Ge₃SiO₈ [P3₂21], conduction-band electrons by HSE06 + spin-orbit coupling => Seebeck coefficient at 600 K and a carrier concentration of 1e+18 cm⁻³ -484 μV K⁻¹, Seebeck coefficient at 600 K and a carrier concentration of 1e+19 cm⁻³ -288 μV K⁻¹, Seebeck coefficient at 600 K and a carrier concentration of 1e+20 cm⁻³ -118 μV K⁻¹